DFT results

A C atom (in C12H33HfN4; bonded to 3 H and N; C-N 1.44 Å; one of 3 alike) of reacted Hf(NEtMe)4 (turned into C12H33HfN4 (with H from the slab, on O)) on OH-terminated amorphous SiO2 (4.1 OH nm⁻²) (coverage 0.69 per nm²) was studied in PBEsol ΔSCF on r2SCAN+rVV10 geometries (remark: not checked against measurements; one small patch, and a learned potential made the glass; the surface is metastable, as it has a lower form; other products may be lower), where its core-level C 1s binding-energy shift (relative to C bonded to 3 H and N in gaseous Hf(NEtMe)4) equals -0.91 eV.